Ca$_{2}$AuGa$_{7}$ (space group P4mm, #99) by r2SCAN -> field gradient Vzz (Au) -20.1 ×10²¹ V/m², field gradient's asymmetry (Au) 0.00, quadrupole coupling size (Au) 265 MHz, highest NQR line (Au) 133 MHz
CaAu4Al2 (space group I4/mmm) by r2SCAN -> field gradient Vzz (Au) 16.2 ×10²¹ V/m², field gradient's asymmetry (Au) 0.32
Fe$_{2}$PtCu (space group P4/mmm, #123) by r2SCAN -> field gradient Vzz (Fe) -3.85 ×10²¹ V/m², field gradient Vzz (Pt) -10.4 ×10²¹ V/m², field gradient's asymmetry (Pt) 0.00
Cs$_{2}$HgZn$_{2}$H$_{6}$ (space group P-1, #2) by r2SCAN -> field gradient Vzz (Hg) 5.27 ×10²¹ V/m², field gradient's asymmetry (Hg) 0.71
Ni$_{2}$IrSn (space group P4/mmm, #123) by r2SCAN -> field gradient Vzz (Ir) -17.4 ×10²¹ V/m², field gradient's asymmetry (Ir) 0.00
Y$_{2}$AuZn$_{5}$ (space group Cmcm, #63) by r2SCAN -> field gradient Vzz (Au) 25.7 ×10²¹ V/m², field gradient's asymmetry (Au) 0.17, quadrupole coupling size (Au) 340 MHz, highest NQR line (Au) 171 MHz
Ba$_{2}$Ca$_{4}$N (space group I4/mmm, #139) by r2SCAN -> field gradient Vzz (Ba) -2.25 ×10²¹ V/m², field gradient's asymmetry (Ba) 0.00, quadrupole coupling size (Ba) 12.9 MHz, highest NQR line (Ba) 6.43 MHz, field gradient Vzz (N) -1.23 ×10²¹ V/m², field gradient's asymmetry (N) 0.00
IrPd$_{2}$Pt$_{3}$ (space group C2/m, #12) by r2SCAN -> field gradient Vzz (Ir) -2.91 ×10²¹ V/m², field gradient's asymmetry (Ir) 0.04, quadrupole coupling size (Ir) 57.4 MHz, highest NQR line (Ir) 28.7 MHz
Mg$_{3}$PdAu$_{4}$ (space group P4/mmm, #123) by r2SCAN -> field gradient Vzz (Au) -9.69 ×10²¹ V/m², field gradient's asymmetry (Au) 0.01
La3Ag3Au (space group Imm2) by r2SCAN -> field gradient Vzz (Au) 27.6 ×10²¹ V/m², field gradient's asymmetry (Au) 0.13, quadrupole coupling size (Au) 365 MHz, highest NQR line (Au) 183 MHz
LuOsB$_{4}$ (space group Pbam, #55) by r2SCAN -> field gradient Vzz (Os) 6.36 ×10²¹ V/m², field gradient's asymmetry (Os) 0.63
RhIrPt$_{2}$ (space group I-4m2, #119) by r2SCAN -> field gradient Vzz (Ir) 2.39 ×10²¹ V/m², field gradient's asymmetry (Ir) 0.00, quadrupole coupling size (Ir) 47.3 MHz, highest NQR line (Ir) 23.6 MHz
Hf$_{4}$Ag$_{3}$Au (space group P4mm, #99) by r2SCAN -> field gradient Vzz (Au) -15.8 ×10²¹ V/m², field gradient's asymmetry (Au) 0.00, quadrupole coupling size (Au) 209 MHz, highest NQR line (Au) 104 MHz
Sr2Ni3PtGe4 (space group P-4m2) by r2SCAN -> field gradient Vzz (Pt) 5.29 ×10²¹ V/m², field gradient's asymmetry (Pt) 0.00
Cu$_{3}$Ir$_{3}$S$_{8}$ (space group R-3m, #166) by r2SCAN -> field gradient Vzz (Ir) -13.4 ×10²¹ V/m², field gradient's asymmetry (Ir) 0.19, quadrupole coupling size (Ir) 264 MHz, highest NQR line (Ir) 133 MHz
Rb$_{4}$OsO$_{4}$ (space group I4/m, #87) by r2SCAN -> field gradient Vzz (Os) 29.9 ×10²¹ V/m², field gradient's asymmetry (Os) 0.00